Calculations on a Cu-on-Ga substitution in wurtzite gallium(III) nitride (charge 0, spin 1, about Cs symmetry, nucleus: Ga with 4 N at 1.94 to 1.96 Å, 3.19 Å from the atom with the most spin, mean of 2 alike) with PBEsol on HSE06 geometries (remark: the isotropic part lacks core polarization) yield an isotropic ⁶⁹Ga hyperfine coupling a of -17.9 MHz and an axial ⁶⁹Ga hyperfine coupling b (A∥ = a + 2b) of 0.90 MHz.